Crystal	System	Theory	Remark	Result
bare Al(111) surface	etch step HF(g) → F (on 1 Al) + H (on 3 Al) (HF breaking its H-F bond), 1.10 nm² cell	transition-state theory on rev-vdW-DF2//r2SCAN+rVV10	not checked against measurements	log10(rate/s⁻¹) per free site, from the gas at 1 Torr and 25 °C 3.7; log10(rate/s⁻¹) per free site, from the gas at 1 Torr and 250 °C 3.5; log10(rate/s⁻¹) per free site, from the gas at 1 Torr and 600 °C 3.5; base-10 logarithm of the forward rate constant in s⁻¹ at 25 °C, with the adsorbed state as the initial state 9.6; base-10 logarithm of the forward rate constant in s⁻¹ at 250 °C, with the adsorbed state as the initial state 10.3
otherwise Cl-passivated Si(001)-(2 × 1) surface	reaction SiCl4(g) → SiCl3* + Cl* (dissociative adsorption) at the two atoms of one dimer (bare Si and bare Si), 2.36 nm² cell	transition-state theory on HSE06-D3(BJ)//r2SCAN+rVV10	r2SCAN+rVV10 missed its lab check on barriers	log10(r/s⁻¹) per free site from the gas at 1 Torr and 400 °C 1.5; log10(r/s⁻¹) per free site from the gas at 1 Torr and 600 °C 1.6; log10(r/s⁻¹) per free site from the gas at 1 Torr and 800 °C 1.6; log10(r/s⁻¹) per free site from the gas at 1 Torr and 1000 °C 1.7; log_10 k(400 °C) for barrier crossing by the adsorbed reactant (k in s⁻¹) 8.1; log_10 k(600 °C) for barrier crossing by the adsorbed reactant (k in s⁻¹) 9.0
Si0.5Ge0.5(100) surface with OH on the Si atom and H on the Ge atom of every dimer, on alternating sides of the dimer row	etch step (*Ge)(*GeH)(*Si)Si(OH) + HF(g) → (*GeH)(*Si)SiF(OH) + *GeH (HF breaking the Si-Ge back bond), at the Si that starts bonded to O at 1.66, Si at 2.36, Ge at 2.39 and Ge at 2.47 Å, whose 2.39 Å bond breaks, 1.22 nm² cell	transition-state theory on HSE06-D3(BJ)//r2SCAN+rVV10	r2SCAN+rVV10 missed its lab check on barriers; one random arrangement of the alloy	log10(r/s⁻¹) for barrier crossing per vacant site from the gas at 1 Torr and 250 °C -8.6; log10(r/s⁻¹) for barrier crossing per vacant site from the gas at 1 Torr and 600 °C -4.1; log10 of the forward rate constant (s⁻¹) at 25 °C, starting from the adsorbed reactant -17.2; log10 of the forward rate constant (s⁻¹) at 250 °C, starting from the adsorbed reactant -4.4; log10 of the forward rate constant (s⁻¹) at 600 °C, starting from the adsorbed reactant 2.4
hydroxylated monoclinic ZrO2(-111), with 4.5 bridging OH per nm²	reaction O-H* + InMe3 → O-InMe2* + CH4 (first ligand exchange), 1.33 nm² cell	transition-state theory on RPBE//r2SCAN+rVV10	r2SCAN+rVV10 missed its lab check on barriers	log10(r/s⁻¹) per free site from the gas at 1 Torr and 300 °C -4.9; log10(r/s⁻¹) per free site from the gas at 1 Torr and 400 °C -4.2